## wurtzite aluminum nitride (#186), Ge on the Al site
DFT-HSE06 results
minimum Ge–N interatomic distance in charge state +1: 1.86 Å
Ge dopant offset from the lattice site at q = +1: 0.01 Å
minimum Ge–N interatomic distance in charge state -1: 2.00 Å
Ge dopant offset from the lattice site at q = -1: 0.04 Å

## reactant complex of the gas-phase ligand exchange ScCp3 + Al(CH3)3 → Sc(CH3)Cp2 + Al(CH3)2Cp, singlet
ωB97X-D3(BJ) results
entropy relative to the separated reactants at 298 K and 1 bar: -159.8 J/(mol K)
q_Hirshfeld (first reactant fragment): 0.25 e

## H12Si108 model of a-Si:H with 10% H, one CO2 molecule
PBE0-D3(BJ) on r2SCAN+rVV10 geometries results
remark: not checked against measurements; a learned potential made the glass; for the intact gas, which may also react with the glass; may be too low, as a cell with no path isn't counted
barrier to permeation (highest point of the easiest path through the glass, relative to the free gas, median from one cell): 1.35 eV
barrier to diffusion (highest point of the easiest path through the glass, relative to the lowest site, median from one cell): 1.29 eV

## the reaction SiH2Cl2* → SiH2Cl* + Cl* on Cu(111)
RPBE//rev-vdW-DF2 results
remark: the reactant is unbound in this method, so this means little
transition-state energy relative to the adsorbed reactant: 0.54 eV

## Σ85 (760)[001] symmetric tilt grain boundary in fcc Al
DFT-r2SCAN results
remark: not checked against measurements
work of cohesion of the perfect crystal across the grain-boundary planes: 2.26 J/m²

## scandium–rubidium neutral-atom pair in isolation, lowest electronic state found, head-on collision, by centre-of-mass energy
scalar-relativistic ωB97M-V results
remark: not checked against measurements
minimum internuclear distance at a collision energy of 1000 eV: 0.555 Å
minimum internuclear distance at a collision energy of 3000 eV: 0.3832 Å

## CaF2 (calcium fluoride) (#225), W on the Ca site
DFT-r2SCAN results
remark: the spin is unsure
number of unpaired spins in charge state +4: 0.0
number of unpaired spins in charge state +3: 1
number of unpaired spins in charge state +2: 2
number of unpaired spins in charge state +1: 3
number of unpaired spins in charge state 0: 0.0
on-site magnetic moment of W in the +3 charge state, integrated over the PAW sphere: 0.90 μ_B

## lone rhodium adatom at an A step on Rh(111) whose edge has silicon in every second site
RPBE results
remark: the same calculation in r2SCAN+rVV10 missed its lab check on metal adatoms; the adatom is metastable, as it's lower once it enters or rearranges the surface; the added element's arrangement is assumed
adsorption energy at the step foot, relative to the free atom (negative = bound): -4.844 eV

## single-layer SnS2 stacked on polar single-layer Ga2Se3 with the α-In2Se3 structure, 1×1 on 1×1 cells, the polar layer strained to fit, the polar layer's dipole towards SnS2, which lies on its fourfold side
r2SCAN+rVV10 results
remark: not checked against measurements; rough, as the gap is nearly or fully closed
valence band maximum at 0.24 of the way from Γ to M relative to the upper vacuum level: -5.173 eV
VBM weight on layer 1 from the bottom: 100 %
VBM weight on layer 2 from the bottom: 0.00 %
conduction band minimum at M relative to the top vacuum level: -5.185 eV
wavefunction weight on layer 1 from the bottom at the conduction band edge Ec: 3 %
wavefunction weight on layer 2 from the bottom at the conduction band edge Ec: 97 %

## Mo (molybdenum) (#229), under a constant hydrostatic tension of 2 GPa, in tension along [100], other stresses relaxed, stress and strain counted from the hydrostatic state
DFT-r2SCAN results
transverse strain ε⊥ orthogonal to [010] and the load under an applied tensile strain of 15%: -4.1 %

## amorphous InGaZnO4 of low density (5.53 g/cm³), Zn atom (bonded to 3 O; 2.61 Å from the defect) at interstitial H (charge -1; as a hydroxyl; nearest metals Zn at 2.6 Å, In at 2.8 Å, Ga at 2.9 Å, Ga at 2.9 Å and In at 3.1 Å)
HSE06 on r2SCAN geometries results
remark: such values missed their lab check; a learned potential made the glass; it may ionize in a larger cell; metals trap two of the electrons, and in HSE06 such forms are almost never as stable as charge +1
C_Q(⁶⁷Zn): 25.4 MHz

## amorphous SiO2 surface with an OH density of 4.1 nm⁻², bis(ethylcyclopentadienyl)ruthenium adsorbed on a full inhibitor layer of bis(dimethylamino)dimethylsilane (bound by SiMe2(NMe2)2 + H* → SiC4H12N* + C2H7N; 2.1 per nm²), 1.45 nm² cell, gas at 10 Pa
transition-state theory on ωB97M-V//r2SCAN+rVV10 results
remark: not checked against measurements; one patch of a glass that a learned potential made; the slab has a lower form; with estimated vibrations
common logarithm of the fraction of sites occupied by the intact molecule at equilibrium at 250 °C, disregarding reactions: -6.4

## bare Si(100), with buckled dimers (p(2×2)) versus dried amorphous SiO2, with strained, exposed Si and 1.4 free OH per nm², initial uptake of SiH3Cl with no inhibitor, precursor at 10 Pa
transition-state theory on rev-vdW-DF2//r2SCAN+rVV10 (no better than guessing on published processes) results
remark: this method missed its lab check on sticking probabilities; first steps on ideal surfaces, not a film's selectivity; one patch of a glass that a learned potential made; the limits are for a further step that takes 1 s or no time; the slab has a lower form; this approach missed its lab check on selectivity
lower limit of log10 of the uptake-rate selectivity for bare Si over dried SiO2 at 400 °C: 1.5
lower limit of log10 of the uptake-rate selectivity for bare Si over dried SiO2 at 500 °C: 1.2
lower limit of log10 of the uptake-rate selectivity for bare Si over dried SiO2 at 600 °C: 0.1
log10 relative uptake rate on bare Si vs. dried SiO2 at 400 °C (upper limit): 3.7
log10 relative uptake rate on bare Si vs. dried SiO2 at 500 °C (upper limit): 3.0
log10 relative uptake rate on bare Si vs. dried SiO2 at 600 °C (upper limit): 2.9

## cyclo[CH(SiCl3)CHCHCHCH](ads) → Cp(ads) + SiCl3(ads) on the Si-terminated (111) surface of C54-TiSi2
RPBE//rev-vdW-DF2 results
remark: a lower path, on which other bonds change too, may exist
TS energy vs. gas-phase reactant: 1.92 eV

## the gas-phase dissociative ionization e⁻ + Co(CO)(NO)(OH2) → Co(CO)(OH2) + NO⁺ + 2 e⁻
ωB97M-V//ωB97X-D3(BJ) results
remark: not checked against measurements; spin-contaminated
Eth (thermochemical, 0 K): 10.91 eV

## monoclinic ZrO2 (P21/c), interstitial O, charge +1, spin 1/2, about C1 symmetry, nucleus: O with 3 Zr at 2.06 to 2.15 Å and 1 O at 2.32 Å, 2.32 Å from the atom with the most spin
DD-PBE0 on HSE06 geometries results
remark: this charge is never the stable one
¹⁷O isotropic hyperfine coupling constant: -21.1 MHz
electron–nuclear dipolar coupling constant T for ¹⁷O (A∥ = A_iso + 2T): -17.2 MHz
nuclear quadrupole coupling constant of ¹⁷O: 1.07 MHz
atomic spin population (Voronoi partitioning): 0.100 electrons

## gaseous HfMe4, name: tetramethylhafnium
B2GP-PLYP-D3(BJ)//ωB97X-D3(BJ) results
remark: not checked against measurements
ionisation energy (vertical): 9.37 eV
adiabatic ionization energy (AIE): 8.68 eV

## Ta(NH3)Br5* → Ta(HBr)(NH2)Br4* on the N-terminated ε-TaN(10-11) surface
rev-vdW-DF2 results
remark: this method puts whole depositions too far uphill
ΔrE for separately adsorbed species: 0.84 eV

## regular O atom near the interface of amorphous Al2O3 on cubic bixbyite (Ia3̄) In2O3(001), 1.9 Å into the amorphous Al2O3 from interface 1, total charge +1, reaction: O-H → H on another O, sought towards the channel's middle
DFT-r2SCAN results
remark: one path at one site in one model; the products have a lower arrangement; not checked against measurements
reverse barrier: 0.47 eV

## Si-Si bond cleavage in SiH2(OH)-SiH2OH (a cluster model of silicon) by HF in aqueous solution, 3 further explicit waters, etchant at 1 mol/L, associative path
r2SCAN-D4/SMD//B3LYP-D4 results
remark: this method missed its lab check
Gibbs energy of activation at 25 °C taken as the largest increase from the reactants or any preceding minimum: 74.7 kJ/mol
log₁₀(k_TST/s⁻¹) per bond (25 °C, [etchant] = 1 M): -0.3

## SiC (silicon carbide) (#186), (3,1) single Shockley-type stacking fault on (0001), 4H polytype, Zhdanov numbers counted towards the Si face, repeated every 50 Å
DFT-r2SCAN results
remark: not checked against measurements; a shift away from the gap comes only from the repetition
calculated band gap reduction: 0.210 eV
valence band edge shift with respect to the perfect crystal: -0.003 eV
conduction band minimum relative to that of the pristine bulk: -0.213 eV

## a-Ga-Zn-O (cation ratio Ga:Zn = 1:5), Ga atom (bonded to 4 O; 3.68 Å from the defect) at interstitial H (charge -1; as H on metal; nearest metals Zn at 1.7 Å, Zn at 1.8 Å, Zn at 2.6 Å, Zn at 3.3 Å and Zn at 3.3 Å)
DFT-r2SCAN results
remark: not checked against measurements; a learned potential made the glass; usually not the lowest form at this charge; without the cell's charged background, about 0.2 eV higher per unit of positive charge; with the core hole its sign may differ
Ga 1s binding energy shift in the initial-state approximation, relative to the Ga mean in the pristine film: 0.01 eV
initial-state contribution to the Ga 1s binding energy shift, referenced to the same atom with no defect present: -0.01 eV

## a-In2O3, In atom (neighbours O at 2.08, 2.09, 2.12, 2.28 and 2.38 Å; nearest metal In at 3.29 Å; 4.12 Å from the defect) at an O vacancy (charge +1; the missing O was bonded to 4 In; nearest metals In at 1.9 Å, In at 2.2 Å, In at 2.3 Å, In at 2.6 Å and In at 3.6 Å)
LAK on r2SCAN geometries results
remark: not checked against measurements; a learned potential made the glass; it may ionize in a larger cell; the isotropic part lacks core polarization; this form is never the stable one in HSE06
¹¹⁵In hyperfine tensor average (Axx + Ayy + Azz)/3: 161 MHz
smallest-magnitude eigenvalue of the In-115 hyperfine matrix: 160 MHz
middle eigenvalue of the In-115 hyperfine matrix (ordered by magnitude): 161 MHz
¹¹⁵In A-tensor principal value (largest by absolute value): 162 MHz

## Pbcn-phase HfO2 with Ga and Nb substituting 12.5% and 12.5% of the cations, respectively, stress-free, one quasi-random Hf24Ga4Nb4O64 cell
DFT (LDA) results
remark: not checked against measurements
shortest axis of the pseudocubic unit cell: 4.834 Å
pseudocubic lattice parameter bpc, with apc ≤ bpc ≤ cpc: 5.075 Å
longest pseudocubic lattice parameter: 5.593 Å